B4 Ni1 Zr1 in Pbam by r2SCAN meta-GGA → ρλ product along the least favorable axis 23.4 ×10⁻¹⁶ Ω m²
Au1 Cu5 in Cm by r2SCAN meta-GGA → number of 3d electrons per copper atom in filled states 9.8, E_F-referenced center of mass of the occupied Cu 3d partial DOS -2.81 eV, number of 5d electrons per gold atom in filled states 9.7, E_F-referenced center of mass of the occupied Au 5d partial DOS -5.23 eV
Cu4 Fe1 Zn5 in P4/mmm by r2SCAN meta-GGA → shear modulus 49.4 GPa, Young modulus 132 GPa, Poisson's ratio 0.34, theoretical density 8.48 g/cm³, K 135 GPa, universal elastic anisotropy (A_U) 3.1
Y4Au3Al in Pmm2 by r2SCAN meta-GGA → calculated energy band gap 0.00 eV